Crystal	Space group	System	Theory	Remark	Result
L11 NiCu	-	(11-20) slab, 7.4 Å film	PBEsol	doubtful	magnetic moment 0.21 μB per atom
ZrTa2WC4	Cmmm	Nb substituting for W, 1 in 4	PET-MAD-S 1.6 (machine-learned potential)	-	substitution energy -1.67 eV
fcc lanthanum trihydride	-	(110) slab, 11.7 Å film	PBE+D3(BJ)	doubtful: it includes the strain energy of another functional's geometry	surface energy 1.04 J/m²
Ba4Nb2O9	P63/m	Pb substituting for Ba (site 3 of 3), 1 in 8	LAK	doubtful: it includes the strain energy of another functional's geometry	substitution energy 3.67 eV
ordered In0.5Ga0.5Sb	#115	substitutional Ge on the In site, 25% Ge	PBE	-	computed gap between filled and empty levels 0.000 eV
GeBiSbTe4	-	neutral Te vacancy (next to 3 Bi and 3 Ge) in a sheet, 28-atom cell	r²SCAN	doubtful	electron affinity 4.83 eV
platinum dibismuthide	#139	(100) slab, 6.8 Å film	LDA	-	density of states within about 0.2 eV of the Fermi level 0.561 states/eV per atom
InGaS3	Cc	(010) surface, 13.3 Å film	AM05	-	electron affinity 4.17 eV